DFT results

Compound & Symmetry & Case & Method & Remark & Result \\
\hline
Fr₈HfZrTe₈ & Amm2, #38 & - & HSE & - & computed bandgap energy 2.9 eV \\
La₂Pd₂SiGe₃ & Amm2, #38 & - & r2SCAN+SOC & doubtful: it includes the strain energy of another functional's geometry & excess enthalpy over a mechanical mixture of Cmcm LaPdGe₂ and Cmcm LaPdSi₂ 14.33 meV per atom \\
NiAu4Cu5 & P4/mmm & (101) surface, 11.0 Å film & r²SCAN & - & average nearest-neighbor distance 2.544 angstrom; film thickness measured between the outermost atomic centers 10.72 angstrom; shortest interatomic distance d_min 2.406 angstrom \\
SrAu2ZnSn & I-4m2 & (100) surface, 4.4 Å film & GGA-PBEsol & - & work function 3.7 eV \\